Task: estimate the DFT (r2SCAN) result for manganese in an interstitial position (Mn_i) in FeSi-type ruthenium monosilicide [P213] (remark: this charge state isn't settled).
Answer: Mn–Si nearest-neighbour bond length for charge +2 2.13 angstrom, Mn–Si nearest-neighbour bond length for charge +1 2.08 angstrom and Mn–Si nearest-neighbour bond length for charge 0 2.11 angstrom